Computed values

Q: What does PET-OMat-S (machine-learned potential) give for MnCo3Al4 in P4/mmm?
A: The K_0 is 162 GPa.

Task: estimate the r2SCAN result for Ni2CuPb in Pmmn.
Answer: formation energy per atom 0.16 eV atom⁻¹

Q: What does PBEsol give for hexagonal As1 Mo1 in P-6m2, #187?
A: The volume is 15.8 Å^3/atom.

Task: estimate the MACE-MPA-0 (machine-learned potential) result for trigonal Au2 La1 O4 Y1 in P-3m1, #164 (1 + 1 superlattice).
Answer: G_VRH 27.78 GPa, polycrystalline Young's modulus (Hill) 76.56 GPa, Γ-point frequency of the computational cell's topmost phonon branch 651.7 cm⁻¹, polycrystalline Poisson's ratio ν (Hill average) 0.378, longitudinal acoustic velocity (polycrystalline average) 4.267 km/s and aggregate shear-wave velocity V_S 1.890 km/s